First-principles data

Within r2SCAN+rVV10, antipolar o-ZrO2 (Pbca) with 6.25% Y cation substitution compensated by 1.56% vacancies on the O sublattice (in-plane lattice fixed to the polar phase's (111) plane at +3% biaxial strain, most stable orientation of this phase, one Zr30Y2O63 special quasirandom structure) is found to have a volume per cation site of 35.18 Å³ and a mean in-plane stress (positive if tensile) of 9.2 GPa.
wurtzite-type AlN with scandium substituted on 33.3% of the cation sites ((0001) film, biaxial strain ε = +2%, one quasi-random cation arrangement in an Al32Sc16N48 cell) was studied in r2SCAN+rVV10, where its volume per cation site equals 23.27 Å³, its c/a ratio equals 1.460, its mean internal parameter u equals 0.4083 and its mean in-plane stress (positive if tensile) equals 5.2 GPa.
Within r2SCAN+rVV10, polar orthorhombic (Pca21) HfO2 with Al on 6.25% of the cation sites and compensating vacancies on 1.56% of the O sites, with the dopants filling adjacent cation planes in turn, normal to the polar phase's c axis (stress-free, Hf30Al2O63 cell, uniform polarization reversal with the polar and spacer layers swapping roles) (remark: another path to the same state is lower) is found to have a volume per cation site (at the transition state) of 34.74 Å³ and a computed band gap (at the transition state) of 4.5 eV.
In-substituted polar orthorhombic HfO2 with In on 6.25% of cation sites and 1.56% of the O sites vacant to compensate it (0 GPa, one Hf30In2O63 quasirandom supercell, spatially uniform +P to −P switching, cross-plane oxygen motion through Pbcm) was studied in r2SCAN+rVV10, where its volume per cation site (at the transition state) equals 32.70 Å³ and its computed band gap (at the transition state) equals 3.9 eV.
antipolar o-Hf0.5Zr0.5O2 (Pbca) with 6.25% Y cation substitution compensated by 1.56% vacancies on the O sublattice (in-plane lattice fixed to the polar phase's (111) plane at -2% biaxial strain, most stable orientation of this phase, one Hf15Zr15Y2O63 special quasirandom structure) was studied in r2SCAN+rVV10, where its volume per cation site equals 32.90 Å³ and its mean in-plane stress (positive if tensile) equals -8.0 GPa.
Within r2SCAN+rVV10, wurtzite-type Al0.67Sc0.33N with gallium substituted on 8.33% of the cation sites ((0001) film, biaxial strain ε = -1%, one quasi-random cation arrangement in an Al28Sc16Ga4N48 cell) is found to have a volume per cation site of 23.01 Å³, a c/a ratio of 1.572, a mean internal parameter u of 0.3884 and a mean in-plane stress (positive if tensile) of -3.1 GPa.
orthorhombic ZrO2 (space group Pbca, antipolar) (lattice-matched to the polar phase's (111) plane under +2% biaxial strain, in its own preferred orientation by energy) was studied in r2SCAN+rVV10, where its volume per cation site equals 34.52 Å³ and its mean in-plane stress (positive if tensile) equals 8.0 GPa.
Within r2SCAN+rVV10, HfO2 in the orthorhombic Pbcn structure with 6.25% Lu and 6.25% Ta substitution on the cation sublattice (relaxed lattice parameters and positions (zero stress), one Hf28Lu2Ta2O64 SQS, no configurational averaging) is found to have a volume per cation site of 36.51 Å³.
Within r2SCAN+rVV10, polar o-HfO2 co-doped on the cation sublattice with In (12.5%) and Nb (12.5%) (0 GPa, one Hf24In4Nb4O64 quasirandom supercell, spatially uniform +P to −P switching, cross-plane oxygen motion through Pbcm) is found to have a volume per cation site (at the transition state) of 32.42 Å³ and a computed band gap (at the transition state) of 3.5 eV.
tetragonal (P42/nmc) ZrO2 doped with 12.5 at.% Ge (cation basis) (relaxed lattice parameters and positions (zero stress), one Zr28Ge4O64 SQS, no configurational averaging) was studied in r2SCAN+rVV10 (remark: the tetragonal cell is distorted, and is tetragonal only on average), where its volume per cation site equals 33.35 Å³.
Within r2SCAN+rVV10, antipolar o-HfO2 (Pbca) with 6.25% Lu cation substitution compensated by 1.56% vacancies on the O sublattice (relaxed lattice parameters and positions (zero stress), one Hf30Lu2O63 SQS, no configurational averaging) is found to have a volume per cation site of 33.16 Å³.
Within r2SCAN+rVV10, antipolar o-ZrO2 (Pbca) with 6.25% Gd cation substitution compensated by 1.56% vacancies on the O sublattice (relaxed lattice parameters and positions (zero stress), one Zr30Gd2O63 SQS, no configurational averaging) is found to have a volume per cation site of 34.10 Å³.
polar o-ZrO2 with 3.12% of the cations replaced by Si (zero stress, single Zr31SiO64 SQS, homogeneous polarization switching via the tetragonal phase) was studied in r2SCAN+rVV10, where its volume per cation site (at the transition state) equals 34.01 Å³ and its computed band gap (at the transition state) equals 4.5 eV.
Sr-doped tetragonal (P42/nmc) ZrO2 with Sr on 3.12% of cation sites and compensating vacancies on 1.56% of O sites (in-plane lattice fixed to the polar phase's (111) plane at -1% biaxial strain, most stable orientation of this phase, one Zr31SrO63 special quasirandom structure) was studied in r2SCAN+rVV10, where its volume per cation site equals 33.71 Å³ and its mean in-plane stress (positive if tensile) equals -1.0 GPa.
wurtzite-type Ga0.75Sc0.25N with boron substituted on 8.33% of the cation sites (relaxed lattice parameters and positions (zero stress), one Ga32Sc12B4N48 SQS, no configurational averaging) was studied in r2SCAN+rVV10, where its volume per cation site equals 23.41 Å³, its c/a ratio equals 1.579 and its mean internal parameter u equals 0.3788.
polar orthorhombic (Pca21) Hf0.5Zr0.5O2 with Ge on 6.25% of the cation sites and uncompensated vacancies on 3.12% of the O sites (stress-free, one quasi-random Hf15Zr15Ge2O62 cell, uniform polarization reversal with oxygen crossing the cation planes, through Pbcm) was studied in r2SCAN+rVV10, where its volume per cation site (at the transition state) equals 33.00 Å³ and its computed band gap (at the transition state) equals 3.0 eV.